When the gas-phase ligand exchange Ir(EtCp)(CO)2 + AlH3 → IrH(CO)2 + AlH2(EtCp) is calculated with ωB97X-D3(BJ), the Ir–C bond distance (reacting bond, first reactant) is 2.23 angstrom, the Mayer bond order (MBO) of the reactive Ir–C bond in the first reactant is 1.79, the Hirshfeld charge of Ir in the first reactant is 0.04 e, the reacting Al-H bond distance in reactant 2 is 1.59 angstrom, the Mayer's bond order for the reacting aluminum-hydrogen bond in the second-listed reactant is 0.95 and the Al Hirshfeld charge (reactant 2) is 0.49 e.